DFT results

TiGeN2O (Cc) / r2SCAN meta-GGA (remark: without LO-TO splitting) / highest zone-center phonon 894 cm⁻¹